First-principles data

* cleavage of the Ti-N bond by aqueous Cl⁻ in the Ti(OH)3-NHTi(OH)3 cluster model of an oxidized Ti nitride surface, 3 extra explicit H2O, [etchant] = 1 M, incoming ligand coordinates to the metal first: LC-ωPBE-D3(BJ)/SMD//B3LYP-D4 (remark: this method missed its lab check; includes the metal's uptake of water; the metal may hold too few waters; forms with a further bridge, which can be much lower, were left out) G_rel of the reactant complex (RC) at 25 °C, with the infinitely separated reactants set to zero -21.4 kJ mol⁻¹, Gibbs free energy change at 25 °C from the separated reactants to transition state 1 (Ti-Cl bond-forming step) 3.0 kJ mol⁻¹, ΔG of the intermediate vs. separated reactants (bond intact, new ligand other than H2O on the metal, 25 °C) -22.5 kJ mol⁻¹, ΔG_TS2 relative to the free reactants (Ti-N breaking, T = 25 °C) 15.1 kJ mol⁻¹, relative Gibbs energy of the post-reaction complex (25 °C, separated reactants as zero) -72.3 kJ mol⁻¹
* aqueous-phase reaction of HF plus H3O⁺ with the gallium silicate model cluster Ga(OH)2(H2O)–OSi(OH)3 that breaks the Ga–O bond, explicit solvation by 3 extra waters, 1 molar etchant in preassociated form, bond from metal to entering group formed first: ωB97M-V/C-PCM//B3LYP-D4 (remark: this method missed its lab check; includes the metal's uptake of water; the metal may hold too few waters; forms with a further bridge, which can be much lower, were left out) G_rel of the reactant complex (RC) at 25 °C, with the infinitely separated reactants set to zero -52.0 kJ mol⁻¹, Gibbs free energy of the first intermediate (bond intact, new non-water ligand on the metal) relative to the separated reactants at 25 °C -98.1 kJ mol⁻¹, G(TS2) − G(separated reactants) for H transfer at 25 °C -52.0 kJ mol⁻¹, ΔG of the second intermediate vs. separated reactants (bond intact, new ligand other than H2O on the metal, 25 °C) -63.4 kJ mol⁻¹, free energy at 25 °C of the third activated complex (cleavage of the Ga-O bond) with the separated reactants taken as zero -36.3 kJ mol⁻¹
* aqueous cleavage of the Sn-O bond of Sn(CH3)(OH)2-OSn(OH)2CH3 (a cluster model of a tin-oxo resist) by Cl⁻, 3 extra explicit H2O, [etchant] = 1 M, incoming ligand coordinates to the metal first: ωB97M-V/SMD//B3LYP-D4 (remark: this method missed its lab check; includes the metal's uptake of water; the metal may hold too few waters; forms with a further bridge, which can be much lower, were left out) G_rel of the reactant complex (RC) at 25 °C, with the infinitely separated reactants set to zero -8.8 kJ mol⁻¹, Gibbs free energy change at 25 °C from the separated reactants to transition state 1 (Sn-Cl bond-forming step) -1.7 kJ mol⁻¹, ΔG_TS2 relative to the free reactants (Sn-O breaking, T = 25 °C) -0.8 kJ mol⁻¹, relative Gibbs energy of the post-reaction complex (25 °C, separated reactants as zero) -12.3 kJ mol⁻¹
* Ge–O bond cleavage in Ge(OH)3-OSiH3 (a cluster model of SiGe oxide) by H3PO4 in aqueous solution, 4 additional explicit water molecules, 1 M etchant, associative mechanism: r2SCAN-D4/SMD//B3LYP-D4 (remark: this method missed its lab check) G_rel of the reactant complex (RC) at 25 °C, with the infinitely separated reactants set to zero 16.1 kJ mol⁻¹, Gibbs free energy change at 25 °C from the separated reactants to transition state 1 (Ge-O bond-forming step) 30.2 kJ mol⁻¹, relative free energy ΔG of the adduct IM1 at 25 °C (separated reactants taken as zero) 11.1 kJ mol⁻¹, G(TS2) − G(separated reactants) for H transfer at 25 °C 25.6 kJ mol⁻¹, Gibbs energy ΔG of the 2nd intermediate (addition complex) relative to the infinitely separated reactants at 25 °C 36.7 kJ mol⁻¹, free energy at 25 °C of the third activated complex (cleavage of the Ge-O bond) with the separated reactants taken as zero 38.9 kJ mol⁻¹
* the aqueous cleavage of the In-N bond of InCl2(H2O)-NHIn(OH)2(H2O) (a cluster model of InN) by F⁻, 3 further explicit waters, etchant at 1 mol/L, a path on which the metal first binds the new group: ωB97M-V/SMD//B3LYP-D4 (remark: this method missed its lab check; includes the metal's uptake of water; the metal may hold too few waters; forms with a further bridge, which can be much lower, were left out) G_rel of the reactant complex (RC) at 25 °C, with the infinitely separated reactants set to zero -28.1 kJ mol⁻¹, Gibbs free energy change at 25 °C from the separated reactants to transition state 1 (In-F bond-forming step) -1.1 kJ mol⁻¹, ΔG of the intermediate vs. separated reactants (bond intact, new ligand other than H2O on the metal, 25 °C) -36.7 kJ mol⁻¹, ΔG_TS2 relative to the free reactants (In-N breaking, T = 25 °C) 33.8 kJ mol⁻¹, relative Gibbs energy of the post-reaction complex (25 °C, separated reactants as zero) -45.3 kJ mol⁻¹
* aqueous cleavage of the Sn-O bond of Sn(CH3)(OH)2-OSn(OH)2CH3 (a cluster model of a tin-oxo resist) by H2O2 (keeping its O-O bond), 3 extra explicit H2O, [etchant] = 1 M, incoming ligand coordinates to the metal first: LC-ωPBE-D3(BJ)/SMD//B3LYP-D4 (remark: this method missed its lab check; includes the metal's uptake of water; the metal may hold too few waters; forms with a further bridge, which can be much lower, were left out) G_rel of the reactant complex (RC) at 25 °C, with the infinitely separated reactants set to zero -11.2 kJ mol⁻¹, Gibbs free energy change at 25 °C from the separated reactants to transition state 1 (Sn-O bond-forming step) 0.1 kJ mol⁻¹, Gibbs free energy of the first intermediate (bond intact, new non-water ligand on the metal) relative to the separated reactants at 25 °C -7.2 kJ mol⁻¹, G(TS2) − G(separated reactants) for H transfer at 25 °C -1.2 kJ mol⁻¹, ΔG of the second intermediate vs. separated reactants (bond intact, new ligand other than H2O on the metal, 25 °C) -5.4 kJ mol⁻¹, free energy at 25 °C of the third activated complex (cleavage of the Sn-O bond) with the separated reactants taken as zero 4.5 kJ mol⁻¹
* the aqueous cleavage of the Zr-O bond of Zr(OH)3-OZr(OH)3 (a cluster model of ZrO2) by F⁻, 2 further explicit waters, etchant at 1 mol/L, a path on which the metal first binds the new group: ωB97M-V/SMD//B3LYP-D4 (remark: this method missed its lab check; includes the metal's uptake of water; the metal may hold too few waters; forms with a further bridge, which can be much lower, were left out) G_rel of the reactant complex (RC) at 25 °C, with the infinitely separated reactants set to zero -39.8 kJ mol⁻¹, Gibbs free energy change at 25 °C from the separated reactants to transition state 1 (Zr-F bond-forming step) -23.7 kJ mol⁻¹, Gibbs free energy of the first intermediate (bond intact, new non-water ligand on the metal) relative to the separated reactants at 25 °C -87.0 kJ mol⁻¹, G(TS2) − G(separated reactants) for H transfer at 25 °C -38.9 kJ mol⁻¹, ΔG of the second intermediate vs. separated reactants (bond intact, new ligand other than H2O on the metal, 25 °C) -89.1 kJ mol⁻¹, free energy at 25 °C of the third activated complex (cleavage of the Zr-O bond) with the separated reactants taken as zero -35.5 kJ mol⁻¹
* H3PO4-mediated Mo–O bond scission in the MoO3 model cluster MoO2(OH)-OMoO2OH in water, 2 extra explicit H2O, [etchant] = 1 M, incoming ligand coordinates to the metal first: LC-ωPBE-D3(BJ)/SMD//B3LYP-D4 (remark: this method missed its lab check; includes the metal's uptake of water; the metal may hold too few waters; forms with a further bridge, which can be much lower, were left out) G_rel of the reactant complex (RC) at 25 °C, with the infinitely separated reactants set to zero -0.3 kJ mol⁻¹, first transition-state free energy with respect to infinitely separated reactants (molybdenum–oxygen bond formation and hydrogen transfer, 25 °C) 19.3 kJ mol⁻¹, Gibbs free energy of the first intermediate (bond intact, new non-water ligand on the metal) relative to the separated reactants at 25 °C -22.5 kJ mol⁻¹, G(TS2) − G(separated reactants) for H transfer at 25 °C 2.7 kJ mol⁻¹, ΔG of the second intermediate vs. separated reactants (bond intact, new ligand other than H2O on the metal, 25 °C) -0.2 kJ mol⁻¹, free energy at 25 °C of the third activated complex (cleavage of the Mo-O bond) with the separated reactants taken as zero 8.7 kJ mol⁻¹
* reaction in water of the OH⁻ anion with the silicon nitride model compound Si(NH2)3-NH2 to break the Si–N bond, no extra explicit waters, [etchant] = 1 mol/L, by an associative mechanism: PBE0-D3(BJ)/SMD//B3LYP-D4 (remark: this method missed its lab check; with so few waters the separated reactants lie too high, so the etchant seems too reactive) G_rel of the reactant complex (RC) at 25 °C, with the infinitely separated reactants set to zero 15.4 kJ mol⁻¹, Gibbs free energy change at 25 °C from the separated reactants to transition state 1 (Si-O bond-forming step) 59.9 kJ mol⁻¹, G_rel of the intermediate (adduct, 25 °C, separated reactants as reference) 31.3 kJ mol⁻¹, ΔG(TS2, Si–N cleavage + H transfer) vs. separated reactants at 25 °C 79.4 kJ mol⁻¹, relative Gibbs energy of the post-reaction complex (25 °C, separated reactants as zero) -43.7 kJ mol⁻¹
* aqueous Si-N acid hydrolysis of SiF3-NHSiH3 (SiN cluster model) with H3O⁺, 6 additional explicit water molecules, 1 M etchant, associative mechanism: LC-ωPBE-D3(BJ)/SMD//B3LYP-D4 (remark: this method missed its lab check) G_rel of the reactant complex (RC) at 25 °C, with the infinitely separated reactants set to zero 32.4 kJ mol⁻¹, Gibbs free energy change at 25 °C from the separated reactants to transition state 1 (Si-O bond-forming step) 39.4 kJ mol⁻¹, relative free energy ΔG of the adduct IM1 at 25 °C (separated reactants taken as zero) 20.5 kJ mol⁻¹, G(TS2) − G(separated reactants) for H transfer at 25 °C 23.2 kJ mol⁻¹, Gibbs energy ΔG of the 2nd intermediate (addition complex) relative to the infinitely separated reactants at 25 °C 16.3 kJ mol⁻¹, G_rel of the 3rd TS (H transfer, T = 25 °C, zero at separated reactants) 18.2 kJ mol⁻¹
* Si–N bond cleavage in Si(CH3)(OH)2-NHSiH3 (SiCN cluster model) by HF with H3PO4 in aqueous solution, 1 M pre-complexed etchant, +3 explicit H2O, associative route: PBE0-D3(BJ)/SMD//B3LYP-D4 (remark: this method missed its lab check) G_rel of the reactant complex (RC) at 25 °C, with the infinitely separated reactants set to zero 5.4 kJ mol⁻¹, first transition-state free energy with respect to infinitely separated reactants (silicon–fluorine bond formation and hydrogen transfer, 25 °C) 33.6 kJ mol⁻¹, G_rel of the intermediate (adduct, 25 °C, separated reactants as reference) -3.2 kJ mol⁻¹, ΔG_TS2 relative to the free reactants (Si-N breaking, T = 25 °C) -0.1 kJ mol⁻¹, relative Gibbs energy of the post-reaction complex (25 °C, separated reactants as zero) -56.1 kJ mol⁻¹
* the aqueous cleavage of the Si-H bond of Si(OH)3-H by HF2⁻ with NH4⁺, 3 further explicit waters, etchant at 1 mol/L, its parts already together, associative path: PBE0-D3(BJ)/SMD//B3LYP-D4 (remark: this method missed its lab check) G_rel of the reactant complex (RC) at 25 °C, with the infinitely separated reactants set to zero 2.1 kJ mol⁻¹, Gibbs free energy change at 25 °C from the separated reactants to transition state 1 (Si-F bond-forming step) 53.0 kJ mol⁻¹, G_rel of the intermediate (adduct, 25 °C, separated reactants as reference) 27.7 kJ mol⁻¹, Gibbs free energy ΔG at 25 °C of the second transition state, in which the Si–H bond breaks and hydrogen is transferred, referenced to infinitely separated reactants 56.7 kJ mol⁻¹, relative Gibbs energy of the post-reaction complex (25 °C, separated reactants as zero) -76.7 kJ mol⁻¹
* cleavage of the Ti-N bond by aqueous F⁻ in the Ti(OH)3-NHTi(OH)3 cluster model of an oxidized Ti nitride surface, 3 extra explicit H2O, [etchant] = 1 M, incoming ligand coordinates to the metal first: r2SCAN-D4/SMD//B3LYP-D4 (remark: this method missed its lab check; includes the metal's uptake of water; the metal may hold too few waters; forms with a further bridge, which can be much lower, were left out) G_rel of the reactant complex (RC) at 25 °C, with the infinitely separated reactants set to zero -30.0 kJ mol⁻¹, relative Gibbs energy of the post-reaction complex (25 °C, separated reactants as zero) -109.7 kJ mol⁻¹
* oxidation of the Ge–H bond in the Ge cluster model GeH2(GeH3)-H by H2SO5 in aqueous solution, 3 extra waters included explicitly, relative to the preassociated etchant at 1 M, single-step oxidation path: r2SCAN-D4/SMD//B3LYP-D4 (remark: this method missed its lab check) G_rel of the reactant complex (RC) at 25 °C, with the infinitely separated reactants set to zero 26.9 kJ mol⁻¹, transition-state Gibbs free energy relative to separated reactants, Ge-O and H-O formation, Ge-H and O-O cleavage and H transfer at 25 °C 61.7 kJ mol⁻¹, relative Gibbs energy of the post-reaction complex (25 °C, separated reactants as zero) -357.0 kJ mol⁻¹
* Si-H bond scission in SiF3-H by HF2⁻ with NH4⁺ in water, 1 M pre-complexed etchant, +3 explicit H2O, associative route: ωB97M-V/SMD//B3LYP-D4 (remark: this method missed its lab check) G_rel of the reactant complex (RC) at 25 °C, with the infinitely separated reactants set to zero 30.6 kJ mol⁻¹, relative free energy ΔG of the adduct IM1 at 25 °C (separated reactants taken as zero) 13.3 kJ mol⁻¹, Gibbs free energy of TS2 (Si–F bond formation) relative to the separated reactants at 25 °C 19.8 kJ mol⁻¹, Gibbs energy ΔG of the 2nd intermediate (addition complex) relative to the infinitely separated reactants at 25 °C -5.1 kJ mol⁻¹, G(INT3, adduct) − G(separated reactants) at 25 °C -21.5 kJ mol⁻¹, relative Gibbs energy of transition state 4 with respect to the separated reactants, Si-F bond forming and H transfer, at 25 °C 1.5 kJ mol⁻¹
* aqueous ring-opening hydrolysis of SiF2NH(SiH2NH)3 (a cluster representing silicon nitride) via H3PO4-assisted Si–N cleavage at SiF2-NH, 3 additional explicit water molecules, 1 M etchant, associative mechanism: ωB97M-V/C-PCM//B3LYP-D4 (remark: this method missed its lab check) G_rel of the reactant complex (RC) at 25 °C, with the infinitely separated reactants set to zero 33.7 kJ mol⁻¹, Gibbs free energy change at 25 °C from the separated reactants to transition state 1 (Si-O bond-forming step) 36.9 kJ mol⁻¹, relative free energy ΔG of the adduct IM1 at 25 °C (separated reactants taken as zero) 28.4 kJ mol⁻¹, G(TS2) − G(separated reactants) for H transfer at 25 °C 38.2 kJ mol⁻¹, Gibbs energy ΔG of the 2nd intermediate (addition complex) relative to the infinitely separated reactants at 25 °C 19.5 kJ mol⁻¹, relative Gibbs energy of the third transition state (Si-O bond formation, 25 °C, separated reactants = 0) 50.4 kJ mol⁻¹
* attack of H3PO4 on SiF3-OHf(OH)3 (a cluster representing hafnium silicate) that breaks the Si–O bond in water, 3 additional explicit water molecules, 1 M etchant, associative mechanism: ωB97M-V/C-PCM//B3LYP-D4 (remark: this method missed its lab check; includes the metal's uptake of water; the metal may hold too few waters; forms with a further bridge, which can be much lower, were left out) G_rel of the reactant complex (RC) at 25 °C, with the infinitely separated reactants set to zero -80.3 kJ mol⁻¹, Gibbs free energy change at 25 °C from the separated reactants to transition state 1 (Si-O bond-forming step) -50.1 kJ mol⁻¹, relative free energy ΔG of the adduct IM1 at 25 °C (separated reactants taken as zero) -66.4 kJ mol⁻¹, G(TS2) − G(separated reactants) for H transfer at 25 °C -30.9 kJ mol⁻¹, Gibbs energy ΔG of the 2nd intermediate (addition complex) relative to the infinitely separated reactants at 25 °C -49.9 kJ mol⁻¹, free energy at 25 °C of the third activated complex (cleavage of the Si-O bond) with the separated reactants taken as zero -19.1 kJ mol⁻¹
* Si-O bond-breaking step in wet etching of Sn silicate by aqueous HF2⁻ (cluster model SiF3-OSn(OH)3), 3 additional explicit water molecules, 1 M etchant, associative mechanism: ωB97M-V/SMD//B3LYP-D4 (remark: this method missed its lab check; includes the metal's uptake of water; the metal may hold too few waters; forms with a further bridge, which can be much lower, were left out) G_rel of the reactant complex (RC) at 25 °C, with the infinitely separated reactants set to zero -50.6 kJ mol⁻¹, free energy of TS1 with respect to the isolated reactants at 25 °C (Si–F formation with 2 H transfers) -36.6 kJ mol⁻¹, relative free energy ΔG of the adduct IM1 at 25 °C (separated reactants taken as zero) -62.1 kJ mol⁻¹, relative Gibbs energy of TS2 (2 H transfers, 25 °C, separated reactants = 0) -38.9 kJ mol⁻¹, Gibbs energy ΔG of the 2nd intermediate (addition complex) relative to the infinitely separated reactants at 25 °C -58.7 kJ mol⁻¹, Gibbs free energy of TS3 (Si–O bond formation with H transfer) relative to the separated reactants at 25 °C -40.8 kJ mol⁻¹
* Hf–N bond scission by HF(aq) in the HfF3-NH2 cluster model of an oxidized Hf nitride surface, 3 extra explicit H2O, [etchant] = 1 M, incoming ligand coordinates to the metal first: LC-ωPBE-D3(BJ)/SMD//B3LYP-D4 (remark: this method missed its lab check; includes the metal's uptake of water; the metal may hold too few waters) G_rel of the reactant complex (RC) at 25 °C, with the infinitely separated reactants set to zero -161.8 kJ mol⁻¹, first transition-state free energy with respect to infinitely separated reactants (hafnium–fluorine bond formation and hydrogen transfer, 25 °C) -109.4 kJ mol⁻¹, ΔG of the intermediate vs. separated reactants (bond intact, new ligand other than H2O on the metal, 25 °C) -196.4 kJ mol⁻¹, ΔG_TS2 relative to the free reactants (Hf-N breaking, T = 25 °C) -145.7 kJ mol⁻¹, relative Gibbs energy of the post-reaction complex (25 °C, separated reactants as zero) -203.2 kJ mol⁻¹
* hydrolysis of the Ge–Se bond in the GeSe cluster model GeH2(OH)-SeGeH3 by H2O in aqueous solution, direct pathway with no adduct intermediate, in pure water, 3 extra water molecules treated explicitly: ωB97M-V/SMD//B3LYP-D4 (remark: this method missed its lab check) G_rel of the reactant complex (RC) at 25 °C, with the infinitely separated reactants set to zero 15.8 kJ mol⁻¹, Gibbs free energy of the transition state (Ge–O formation, Ge–Se cleavage and H transfer) relative to the separated reactants at 25 °C 74.2 kJ mol⁻¹, relative Gibbs energy of the post-reaction complex (25 °C, separated reactants as zero) 59.6 kJ mol⁻¹
* aqueous cleavage of the Sn-O bond of Sn(OH)3-OIn(OH)2(H2O) (a cluster model of an oxide of In, Ga, Zn or Sn, such as IGZO or ITO) by H2O2 (keeping its O-O bond), 3 extra explicit H2O, [etchant] = 1 M, incoming ligand coordinates to the metal first: LC-ωPBE-D3(BJ)/SMD//B3LYP-D4 (remark: this method missed its lab check; includes the metal's uptake of water; the metal may hold too few waters; forms with a further bridge, which can be much lower, were left out) G_rel of the reactant complex (RC) at 25 °C, with the infinitely separated reactants set to zero -86.9 kJ mol⁻¹, first transition-state free energy with respect to infinitely separated reactants (tin–oxygen bond formation and hydrogen transfer, 25 °C) -62.4 kJ mol⁻¹, ΔG of the intermediate vs. separated reactants (bond intact, new ligand other than H2O on the metal, 25 °C) -89.8 kJ mol⁻¹, ΔG_TS2 relative to the free reactants (Sn-O breaking, T = 25 °C) -39.8 kJ mol⁻¹, relative Gibbs energy of the post-reaction complex (25 °C, separated reactants as zero) -58.8 kJ mol⁻¹
* cleavage of the Si–O bond by aqueous F⁻ in the SiF3-OSi(OH)3 cluster model of SiO2, 2 additional explicit water molecules, 1 M etchant, associative mechanism: DLPNO-CCSD(T)/CBS//B3LYP-D4 plus ωB97M-V/SMD solvation (remark: this method missed its lab check) G_rel of the reactant complex (RC) at 25 °C, with the infinitely separated reactants set to zero 2.6 kJ mol⁻¹, relative free energy ΔG of the adduct IM1 at 25 °C (separated reactants taken as zero) -50.0 kJ mol⁻¹, Gibbs free energy of TS2 (Si–O bond formation) relative to the separated reactants at 25 °C -26.0 kJ mol⁻¹, Gibbs energy ΔG of the 2nd intermediate (addition complex) relative to the infinitely separated reactants at 25 °C -34.5 kJ mol⁻¹, ΔG(TS3, 2 H transfers) vs. separated reactants at 25 °C 9.6 kJ mol⁻¹, G(INT3, adduct) − G(separated reactants) at 25 °C -13.6 kJ mol⁻¹
* HF cleavage of the Si-O bond in Si(CH2NH2)(OH)2-OSiH3, a cluster model of a low-k film or silane monolayer, in aqueous solution, 3 additional explicit water molecules, 1 M etchant, associative mechanism: LC-ωPBE-D3(BJ)/SMD//B3LYP-D4 (remark: this method missed its lab check) G_rel of the reactant complex (RC) at 25 °C, with the infinitely separated reactants set to zero -35.9 kJ mol⁻¹, Gibbs free energy change at 25 °C from the separated reactants to transition state 1 (Si-F bond-forming step) -6.6 kJ mol⁻¹, G_rel of the intermediate (adduct, 25 °C, separated reactants as reference) -24.1 kJ mol⁻¹, ΔG_TS2 relative to the free reactants (Si-O breaking, T = 25 °C) 18.2 kJ mol⁻¹, relative Gibbs energy of the post-reaction complex (25 °C, separated reactants as zero) -9.3 kJ mol⁻¹
* aqueous oxidation of the Si-Si bond of SiF3-SiH2CH3 (a cluster model of carbon-doped silicon) by peracetic acid, 3 additional explicit water molecules, 1 M etchant, stepwise oxidation: ωB97M-V/SMD//B3LYP-D4 (remark: this method missed its lab check) G_rel of the reactant complex (RC) at 25 °C, with the infinitely separated reactants set to zero 24.5 kJ mol⁻¹, first transition-state free energy with respect to infinitely separated reactants (silicon–oxygen bond formation and hydrogen transfer, 25 °C) 38.7 kJ mol⁻¹, G_rel of the intermediate (adduct, 25 °C, separated reactants as reference) 35.1 kJ mol⁻¹, second transition-state free energy at 25 °C for silicon–oxygen bond formation with hydrogen transfer and cleavage of the Si–Si and O–O bonds, referenced to infinitely separated reactants 56.0 kJ mol⁻¹, relative Gibbs energy of the post-reaction complex (25 °C, separated reactants as zero) -532.7 kJ mol⁻¹